First-principles data

[DFT-r2SCAN] ScIn2Ga [P4/mmm]: states at the Fermi level per eV per atom of its element (Sc 3d) = 0.66, states at the Fermi level per eV per atom of its element (In 5s) = 0.090, states at the Fermi level per eV per atom of its element (In 5p) = 0.23, states at the Fermi level per eV per atom of its element (Ga 4s) = 0.16, states at the Fermi level per eV per atom of its element (Ga 4p) = 0.25
[r2SCAN+rVV10] praseodymium phosphide [Fm-3m]: states at the Fermi level per eV per atom of its element (Pr 5d) = 0.068, states at the Fermi level per eV per atom of its element (P 3p) = 0.096
[DFT-r2SCAN] SrLa3Mg4 intermetallic [Pmmm]: states at the Fermi level per eV per atom of its element (Sr 4d) = 0.87, states at the Fermi level per eV per atom of its element (La 5d) = 1.52, states at the Fermi level per eV per atom of its element (La 4f) = 0.12
[DFT-r2SCAN] Zr9Co7In14 [Fm-3m]: states at the Fermi level per eV per atom of its element (Zr 4d) = 0.28, states at the Fermi level per eV per atom of its element (Co 3d) = 0.31, states at the Fermi level per eV per atom of its element (In 5s) = 0.026, states at the Fermi level per eV per atom of its element (In 5p) = 0.17
[DFT-r2SCAN] SrMg2RhZn intermetallic [P4/mmm]: states at the Fermi level per eV per atom of its element (Sr 4d) = 0.86, states at the Fermi level per eV per atom of its element (Rh 4d) = 0.19, states at the Fermi level per eV per atom of its element (Zn 3d) = 0.007
[DFT-r2SCAN] NiIr3 intermetallic [I4/mmm]: states at the Fermi level per eV per atom of its element (Ni 3d) = 1.17, states at the Fermi level per eV per atom of its element (Ir 5d) = 0.86
[DFT-r2SCAN] Sr3IrAu intermetallic [C2/m]: states at the Fermi level per eV per atom of its element (Sr 4d) = 0.53, states at the Fermi level per eV per atom of its element (Ir 5d) = 0.46, states at the Fermi level per eV per atom of its element (Au 5d) = 0.022
[DFT-r2SCAN] BaAg2Ga6 intermetallic [Immm]: states at the Fermi level per eV per atom of its element (Ba 5d) = 0.23, states at the Fermi level per eV per atom of its element (Ag 4d) = 0.080, states at the Fermi level per eV per atom of its element (Ga 4s) = 0.028, states at the Fermi level per eV per atom of its element (Ga 4p) = 0.35
[DFT-r2SCAN] NiPdAuIn [F-43m]: states at the Fermi level per eV per atom of its element (Ni 3d) = 0.79, states at the Fermi level per eV per atom of its element (Pd 4d) = 0.26, states at the Fermi level per eV per atom of its element (Au 5d) = 0.10, states at the Fermi level per eV per atom of its element (In 5s) = 0.060, states at the Fermi level per eV per atom of its element (In 5p) = 0.40
[DFT-r2SCAN] scandium zirconium niobium nitride Sc3Zr2NbN6 [C2/m]: states at the Fermi level per eV per atom of its element (Sc 3d) = 0.23, states at the Fermi level per eV per atom of its element (Zr 4d) = 0.37, states at the Fermi level per eV per atom of its element (Nb 4d) = 1.48, states at the Fermi level per eV per atom of its element (N 2p) = 0.12
[DFT-r2SCAN] NbVAl2 [P4/mmm]: states at the Fermi level per eV per atom of its element (Nb 4d) = 0.41, states at the Fermi level per eV per atom of its element (V 3d) = 0.62, states at the Fermi level per eV per atom of its element (Al 3p) = 0.12
[DFT-r2SCAN] yttrium iron cobalt boride YFe3CoB [P6/mmm]: states at the Fermi level per eV per atom of its element (Y 4d) = 0.31, states at the Fermi level per eV per atom of its element (Fe 3d) = 0.43, states at the Fermi level per eV per atom of its element (Co 3d) = 0.45, states at the Fermi level per eV per atom of its element (B 2p) = 0.12
[DFT-r2SCAN] Ba2CaPt4Ga3 intermetallic [P-4m2]: states at the Fermi level per eV per atom of its element (Ba 5d) = 0.51, states at the Fermi level per eV per atom of its element (Ca 3d) = 0.28, states at the Fermi level per eV per atom of its element (Pt 5d) = 0.29, states at the Fermi level per eV per atom of its element (Ga 4s) = 0.077, states at the Fermi level per eV per atom of its element (Ga 4p) = 0.55
[DFT-r2SCAN] La2Ga3Ge4 [Cmce]: states at the Fermi level per eV per atom of its element (La 5d) = 0.29, states at the Fermi level per eV per atom of its element (La 4f) = 0.074, states at the Fermi level per eV per atom of its element (Ga 4s) = 0.091, states at the Fermi level per eV per atom of its element (Ga 4p) = 0.10, states at the Fermi level per eV per atom of its element (Ge 4s) = 0.034, states at the Fermi level per eV per atom of its element (Ge 4p) = 0.18
[DFT-r2SCAN] MgIrZn4 [P6/mmm]: states at the Fermi level per eV per atom of its element (Ir 5d) = 0.38, states at the Fermi level per eV per atom of its element (Zn 3d) = 0.006
[DFT-r2SCAN] MgAg5Au5 [P-1]: states at the Fermi level per eV per atom of its element (Ag 4d) = 0.034, states at the Fermi level per eV per atom of its element (Au 5d) = 0.064
[DFT-r2SCAN] AcIrZn intermetallic [P6_3/mmc]: states at the Fermi level per eV per atom of its element (Ac 6d) = 0.80, states at the Fermi level per eV per atom of its element (Ac 5f) = 0.11, states at the Fermi level per eV per atom of its element (Ir 5d) = 0.31, states at the Fermi level per eV per atom of its element (Zn 3d) = 0.011
[DFT-r2SCAN] SrPt3Au2 [P6/mmm]: states at the Fermi level per eV per atom of its element (Sr 4d) = 0.084, states at the Fermi level per eV per atom of its element (Pt 5d) = 0.70, states at the Fermi level per eV per atom of its element (Au 5d) = 0.20
[DFT-r2SCAN] ytterbium rhodium germanide YbRh2Ge2 [I4/mmm]: states at the Fermi level per eV per atom of its element (Yb 5d) = 0.29, states at the Fermi level per eV per atom of its element (Yb 4f) = 1.00, states at the Fermi level per eV per atom of its element (Rh 4d) = 0.30, states at the Fermi level per eV per atom of its element (Ge 4s) = 0.026, states at the Fermi level per eV per atom of its element (Ge 4p) = 0.19
[DFT-r2SCAN] TaMoIrPt intermetallic [Pmmm]: states at the Fermi level per eV per atom of its element (Ta 5d) = 0.34, states at the Fermi level per eV per atom of its element (Mo 4d) = 0.77, states at the Fermi level per eV per atom of its element (Ir 5d) = 0.27, states at the Fermi level per eV per atom of its element (Pt 5d) = 0.19
[DFT-r2SCAN] CaScAl2 intermetallic [P4/mmm]: states at the Fermi level per eV per atom of its element (Ca 3d) = 0.37, states at the Fermi level per eV per atom of its element (Sc 3d) = 0.75, states at the Fermi level per eV per atom of its element (Al 3p) = 0.31
[DFT-r2SCAN] Sc2MgRh4In intermetallic [P4/mmm]: states at the Fermi level per eV per atom of its element (Sc 3d) = 0.30, states at the Fermi level per eV per atom of its element (Rh 4d) = 0.22, states at the Fermi level per eV per atom of its element (In 5s) = 0.040, states at the Fermi level per eV per atom of its element (In 5p) = 0.33
[DFT-r2SCAN] HfTaFe [I4mm]: states at the Fermi level per eV per atom of its element (Hf 5d) = 0.61, states at the Fermi level per eV per atom of its element (Ta 5d) = 0.64, states at the Fermi level per eV per atom of its element (Fe 3d) = 0.55
[DFT-r2SCAN] Mg3Rh intermetallic [P6_3cm]: states at the Fermi level per eV per atom of its element (Rh 4d) = 0.36